Formula & System & Method & Remark & Mean effective co-ordination number of silicon & Mean silicon bond length ⟨d⟩ [Å] & ⟨q_Bader⟩ of Si [e] & Average bond vector change in regions remote from the dopants [Å] \\
\hline
m-ZrO2 (-111) slab in vacuum (P21/c, 6 cation layers) & with 2 H2O taken up on each face, doped with 1 Si for Zr per 44 Å² cell, dopants in the middle layers & r²SCAN+rVV10 & not checked against measurements & 4.0 & 1.668 & 3.19 & 0.06 \\